Computed values

Q: What does OFR2 give for Zr6CuSn in Pm-3?
A: The density of states within about 0.2 eV of the Fermi energy is 0.690 states/eV per atom.

Q: What does PET-MAD-S 1.6 (machine-learned potential) give for Cd6SSe2Te3 in C2/m?
A: The E_f is -0.52 eV per atom.

Task: estimate the r²SCAN result for VCd3 in Pm-3m (-1.5% axial strain in the [110] direction) (remark: not the ground state).
Answer: V/N 19.7 Å³/atom

Task: estimate the r²SCAN result for T′-La2CuO4 in I4/mmm (+5.4% shear strain between [001] and [110]).
Answer: nearest-neighbor distance averaged over all atoms 2.203 angstrom, shortest O nearest-neighbour distance 1.997 angstrom and maximum first-shell bond length around oxygen 2.382 angstrom